[PET-OMat-S (machine-learned potential)] monoclinic As2Ga3InSb2 (No. 8): polycrystalline transverse sound velocity = 2.298 km/s, θD from the mean sound velocity = 248.9 K
[PET-OMAD-S (machine-learned potential)] orthorhombic AgCuSc2Sr2Te6 (No. 38): polycrystalline transverse sound velocity = 1.769 km/s, θD from the mean sound velocity = 195.3 K
[PET-OMat-S (machine-learned potential)] monoclinic intermetallic Mn2Fe2Pt4Ni5 (No. 8): polycrystalline transverse sound velocity = 2.430 km/s, θD from the mean sound velocity = 344.0 K
[PET-MAD-S 1.6 (machine-learned potential)] triclinic Cd6MgS2Te8Zn3 (No. 1): polycrystalline transverse sound velocity = 1.741 km/s, θD from the mean sound velocity = 185.8 K
[PET-OMat-S (machine-learned potential)] monoclinic intermetallic CePd2Al2In6 (No. 12): polycrystalline transverse sound velocity = 1.806 km/s, θD from the mean sound velocity = 213.9 K
[DFT-PBEsol] hexagonal manganese iron silicide MnFeSi (No. 189): polycrystalline transverse sound velocity = 3.510 km/s, θD from the mean sound velocity = 518.6 K
[PET-MAD-S 1.6 (machine-learned potential)] monoclinic BC5Si4Ti10 (No. 10): polycrystalline transverse sound velocity = 5.140 km/s, θD from the mean sound velocity = 727.2 K
[PET-OMat-S (machine-learned potential)] tetragonal cesium rubidium magnesium phosphide Cs3RbMg4P4 (No. 107): polycrystalline transverse sound velocity = 2.267 km/s, θD from the mean sound velocity = 240.7 K
[MACE-MPA-0+D3(BJ) (machine-learned potential)] triclinic lutetium scandium iridium oxide LuSc5IrO12 (No. 1): polycrystalline transverse sound velocity = 3.389 km/s, θD from the mean sound velocity = 498.8 K
[SevenNet-l3i5+D3(BJ) (machine-learned potential)] Sc4TeSe5 (C2): polycrystalline transverse sound velocity = 2.170 km/s, θD from the mean sound velocity = 250.0 K
[PET-OMat-S (machine-learned potential)] Hf2ZrVMn2Si4 (Cm): polycrystalline transverse sound velocity = 3.373 km/s, θD from the mean sound velocity = 449.3 K
[MACE-MPA-0 (machine-learned potential)] cubic manganese chromium cobalt germanide Mn5Cr3Co4Ge4 (No. 215): polycrystalline transverse sound velocity = 3.131 km/s, θD from the mean sound velocity = 453.4 K